Computed values

PbLuMn2Te8 (Amm2)
functional: r2SCAN+rVV10, from the optical spectrum
plasma energy of the free electrons: 4.56 eV

Zr₃Al₃C₅ (P6₃/mmc), wavelength: 690, thickness: 10
functional: r2SCAN+rVV10, from the optical spectrum
plasma energy of the free electrons: 3.47 eV

Sc4CN3 (Pm-3m)
functional: r2SCAN, from the optical spectrum
plasma energy of the free electrons: 4.04 eV

La2AlBr3 (P-3m1)
functional: r2SCAN, from the optical spectrum
plasma energy of the free electrons: 2.11 eV

TiWRe₂ (Fm-3m)
functional: r2SCAN, from the optical spectrum
plasma energy of the free electrons: 3.92 eV

MgHg₂ (P4/nmm)
functional: r2SCAN, from the optical spectrum
plasma energy of the free electrons: 6.75 eV

Li₃CuS₈ (Pc)
functional: r2SCAN, from the optical spectrum
plasma energy of the free electrons: 2.06 eV

Sr4TiNb3O12 (Im-3m)
functional: r2SCAN, from the optical spectrum
plasma energy of the free electrons: 4.18 eV

CuZnSe₂ (P-4m2)
functional: r2SCAN, from the optical spectrum
plasma energy of the free electrons: 2.57 eV

SrLaC₄ (I4₁/amd)
functional: r2SCAN, from the optical spectrum
plasma energy of the free electrons: 3.45 eV

BaZnSbP (P4/nmm)
functional: r2SCAN, from the optical spectrum
plasma energy of the free electrons: 4.54 eV

Ba₂PbSbO₆ (R-3)
functional: r2SCAN, from the optical spectrum
plasma energy of the free electrons: 2.83 eV